Computed values

When tetragonal TaMoO4 (P-421m) is calculated with PET-OMat-S (machine-learned potential) (remark: doubtful: it relaxed to a cell whose proportions differ from the given one's by over 8%), the wavenumber of the lowest-lying optical phonon at the Brillouin zone centre (negative if imaginary) is 125.8 cm^-1.